Computed values

[HSE] TlThF5 (P21/c): calculated E_g (direct) = 5.91 eV
[DD-r2SCANH with spin-orbit coupling] zinc-blende AlAs (F-43m): energy by which the lowest direct gap exceeds the band gap with the DD-r2SCANH functional = 0.86 eV
[r²SCAN] Au₂Pd₅ (C2/m): crystallographic density D_x = 14.01 g/cm³, formation energy with respect to competing phases = 4 meV/atom, cohesion energy = 3.95 eV atom⁻¹, Fermi-level density of states = 1.06 per eV per atom
[r²SCAN] Au₃BiSr₂ (Fmmm), (102) surface: work function Φ = 3.59 eV
[r²SCAN] Co₂Cr (Cmcm): cell volume per atom = 11.1 A^3/atom
[r²SCAN] C₃O₂Zr₆ (C2/m): enthalpy of formation = -1.69 eV atom⁻¹
[r²SCAN] Ir₃Lu₂Si₅ (Ibam): intraband plasma energy at the r2SCAN level = 2.61 eV, ρ(300 K) for 8 nm × 8 nm wire from r2SCAN = 95.4 micro-ohm cm, ρ_ph(77 K) from Ziman's formula with r2SCAN = 15.60 micro-ohm cm, Drude relaxation time at room temperature (r2SCAN) = 7.5 fs, r2SCAN phonon-limited TCR at room temperature = 0.370 % per K, resistivity anisotropy ρ_max/ρ_min (r2SCAN) = 1.62
[GGA-PBEsol] Al₃NiZr₂ (R3̄m): crystallographic density D_x = 5.48 g/cm³, formation energy with respect to competing phases = 18 meV/atom, Fermi-level density of states = 1.02 per eV per atom
[r2SCAN+rVV10] ordered In₀.₇₅Ga₀.₂₅Te (I4̄2m): cell volume per atom = 31.0 A^3/atom
[r²SCAN] C14 Fe₂Hf (P6₃/mmc): bulk elastic modulus = 150 GPa
[r2SCAN+rVV10, for the best-conducting or the mean polarisation] InSbSn (P3m1) (remark: above a zero of ε1 at 0.89 eV that is too damped to count): lowest plasmon energy (best-conducting or mean polarization) = 13.56 eV
[r²SCAN] OPb₂Se (P4/nmm), (001) surface: surface energy σ = 0.05 J/m²